Calculations on the etch step (*Si)(*SiH)2SiF + HF(g) + HF(g) → (*SiH)2SiF2 + *SiH + HF(g) (HF breaking the Si-Si back bond, with a second HF as the proton's relay) on Si(110) with a monolayer of H (one on each outermost Si atom) (supercell cross-section 1.25 nm²) with HSE06-D3(BJ)//r2SCAN+rVV10 with a CCSD(T) cluster correction (remark: not checked against measurements) yield a co-adsorption energy of the two reactant molecules (negative if bound) of -0.60 eV, a ΣE(isolated products) − ΣE(isolated reactants) of -0.95 eV, an energy change on forming the adsorbed products from the separated reactants of -1.16 eV and a desorption energy E_des of the volatile product of 0.21 eV.
Calculations on the etch step (*O)2SiF(OH) + HF(g) + HF(g) → (*O)SiF2(OH) + *OH + HF(g) (HF breaking the Si-O back bond, with a second HF as the proton's relay) on amorphous SiO2 with 4.1 OH per nm² (at a site where one Si atom starts bonded to F at 1.59, O at 1.59, O at 1.61, O at 1.63 Å, 1.45 nm² cell) with rev-vdW-DF2//r2SCAN+rVV10 (remark: not checked against measurements; one patch of a glass that a learned potential made; one site of one small amorphous model; the reference surface relaxed to a lower form; the surface is metastable, as it has a lower form) yield a co-adsorption energy of both molecules before reaction (negative if bound) of -1.08 eV, an energy change of reaction, separated reactants to products after desorption of -0.21 eV, an energy of reaction at the most favorable site found, from isolated reactants to desorbed products of -0.68 eV and an energy of the adsorbed product state with respect to the separated reactants of -0.87 eV.